Simulation summary

With HSE06+D3(BJ), we obtain for a neutral Sb-on-Se antisite (Sb(Se)) (next to 1 Al and 2 Sb) in monoclinic AlSbSe₄ (C2/m, no. 12) (36-atom cell) a density of states within about 0.4 eV of the Fermi level of 0.205 states/eV per atom.
With LDA, we obtain for Pd incorporated on the Ni sublattice (Pd(Ni)) in monoclinic Al₄NiY₂Si₂ (C2/m, no. 12) (1 in 4) a density of states within about 0.4 eV of the Fermi level of 0.341 states/eV per atom.
With OFR2, we obtain for a neutral Mg-on-Zn antisite (Mg(Zn)) in orthorhombic ZnLaMg₄ (Pmma, no. 51) (24-atom cell) a density of states within about 0.4 eV of the Fermi level of 0.559 states/eV per atom.
With r2SCAN, we obtain for MnNi6Zn (P-6m2) a density of states within about 0.4 eV of the Fermi level of 0.725 states/eV per atom, a spin polarisation near the Fermi level of -48.44 % and a largest spin moment on one atom of 3.638 μB.
Calculations on Sc incorporated on the Lu sublattice (Sc(Lu)) in hexagonal Co₃LuB₂ (P6/mmm, no. 191) (1 in 6) with PBEsol yield a density of states within about 0.4 eV of the Fermi level of 0.626 states/eV per atom.
With OFR2, we obtain for orthorhombic Pd₂Nb (Immm, no. 71) a density of states within about 0.4 eV of the Fermi level of 0.641 states/eV per atom.
Calculations on Si incorporated on the Sn sublattice (Si(Sn)) (site 2 of 2) in orthorhombic Sn₂Fe (Fmmm, no. 69) (1 in 24) with r2SCAN yield a density of states within about 0.4 eV of the Fermi level of 0.365 states/eV per atom, a net spin moment of the cell of 0.000 μB and a largest spin moment on one atom of 2.255 μB.
Calculations on Ti5Ru (P63/mmc) with HSE06 yield a density of states within about 0.4 eV of the Fermi level of 1.009 states/eV per atom.
Calculations on a neutral Pt vacancy (next to 4 Nb and 8 Pt) in NbPt5Pd2 (I4/mmm) (32-atom cell) with r²SCAN+SOC yield a density of states within about 0.4 eV of the Fermi level of 0.738 states/eV per atom.
With r2SCAN, we obtain for Sc incorporated on the Y sublattice (Sc(Y)) in cubic YB₆ (Pm3̄m, no. 221) (1 in 4) a density of states within about 0.4 eV of the Fermi level of 0.129 states/eV per atom.
With LDA, we obtain for cubic GaAlNb₆ (Pm3̄, no. 200) a density of states within about 0.4 eV of the Fermi level of 1.206 states/eV per atom and an energy of mixing from Nb3Al and Nb3Ga in the Pm-3n structure of -2.957 meV/atom.
With v2-sregTM, we obtain for cubic PdCo₄Zr (F4̄3m, no. 216) a density of states within about 0.4 eV of the Fermi level of 1.150 states/eV per atom, a spin polarisation near the Fermi level of -69.07 % and a largest spin moment on one atom of 1.573 μB.
Calculations on monoclinic CuMg₃Sr (P2₁/m, no. 11) with BLYP yield a density of states within about 0.4 eV of the Fermi level of 0.537 states/eV per atom.
With OFR2, we obtain for P substituting for Bi in Zr6Bi2As (P31m) (1 in 6) a density of states within about 0.4 eV of the Fermi level of 0.778 states/eV per atom.
With r2SCAN, we obtain for a neutral Mo vacancy (6-fold site) in Mo2V2S7Te (P3m1) (36-atom cell) a density of states within about 0.4 eV of the Fermi level of 0.332 states/eV per atom, a spin polarisation near the Fermi level of -22.73 %, a net spin moment of the cell of 5.718 μB and a largest spin moment on one atom of 0.988 μB.
Calculations on Zr incorporated on the Nb sublattice (Zr(Nb)) (7-fold site) in orthorhombic Nb₂B₃ (Cmcm, no. 63) (12.5% Zr) with HSEsol+SOC yield a density of states within about 0.4 eV of the Fermi level of 0.239 states/eV per atom.
Calculations on hexagonal Ni₆TiGe₆ (P6/mmm, no. 191) with LDA yield a density of states within about 0.4 eV of the Fermi level of 0.651 states/eV per atom, a spin polarisation near the Fermi level of -0.22 % and a largest spin moment on one atom of 0.073 μB.
With OFR2, we obtain for Ga incorporated on the Sb sublattice (Ga(Sb)) in rhombohedral Au₃Sb₂ (R3̄m, no. 166) (1 in 14) a density of states within about 0.4 eV of the Fermi level of 0.441 states/eV per atom.
With r2SCAN, we obtain for Ge incorporated on the Si sublattice (Ge(Si)) in hexagonal Hf₂CSi (P6₃/mmc, no. 194) (1 in 8) a density of states within about 0.4 eV of the Fermi level of 0.341 states/eV per atom.
With LDA, we obtain for a neutral Sr-on-Ca antisite in SrCa2Ir (Cmcm) (24-atom cell) a density of states within about 0.4 eV of the Fermi level of 0.505 states/eV per atom.
Calculations on a neutral S-site vacancy (V(S)) in monoclinic Pd₂Te₂SeS (P2₁, no. 4) (24-atom cell) with rVV10 yield a density of states within about 0.4 eV of the Fermi level of 0.502 states/eV per atom.
Calculations on Cr incorporated on the W sublattice (Cr(W)) in monoclinic V₂WTaC₄ (P2/m, no. 10) (1 in 4) with r2SCAN (remark: doubtful: the cells may be in different spin or electronic states, so their differences needn't come from the stated change) yield a density of states within about 0.4 eV of the Fermi level of 0.443 states/eV per atom.
With LDA, we obtain for Pd substituting for Rh in MgRh2Pt (P4/mmm) (1 in 16) a density of states within about 0.4 eV of the Fermi level of 0.885 states/eV per atom.
Calculations on Li2NiCuO4 (P2/m) with LDA yield a density of states within about 0.4 eV of the Fermi level of 0.217 states/eV per atom.
Calculations on trigonal AlGa₄InN₃As₃ (P3, no. 143) with BEEF-vdW yield a density of states within about 0.4 eV of the Fermi level of 0.179 states/eV per atom and an energy of mixing from Ga5AlN3As3 and In5AlN3As3 in the P31m structure of -71.56 meV/atom.
With r2SCAN, we obtain for hexagonal AlPtHf (P6̄2m, no. 189) a density of states within about 0.4 eV of the Fermi level of 0.312 states/eV per atom.
With HSE06, we obtain for Au incorporated on the Zn sublattice (Au(Zn)) (site 3 of 3) in tetragonal Zn₄CuPd₃Sr₂ (P4̄m2, no. 115) (12.5% Au) a density of states within about 0.4 eV of the Fermi level of 0.313 states/eV per atom.
Calculations on trigonal NbHf₃C₂Si₂ (P3m1, no. 156) with PBEsol yield a density of states within about 0.4 eV of the Fermi level of 0.391 states/eV per atom.
With HSEsol, we obtain for As incorporated on the P sublattice (As(P)) in tetragonal TiLaPO (P4/nmm, no. 129) (1 in 8) a density of states within about 0.4 eV of the Fermi level of 0.328 states/eV per atom.
Calculations on a neutral Pt-on-Au antisite (Pt(Au)) in tetragonal Au₂Pt (I4/mmm, no. 139) (27-atom cell) with PBEsol yield a density of states within about 0.4 eV of the Fermi level of 0.552 states/eV per atom.
Calculations on a neutral C-site vacancy (V(C)) in monoclinic Si₅C (P2/m, no. 10) (48-atom cell) with r2SCAN yield a density of states within about 0.4 eV of the Fermi level of 0.147 states/eV per atom.
With WC, we obtain for Pd incorporated on the Ge sublattice (Pd(Ge)) in A15 Cr₃Ge (12.5% Pd) a density of states within about 0.4 eV of the Fermi level of 0.770 states/eV per atom.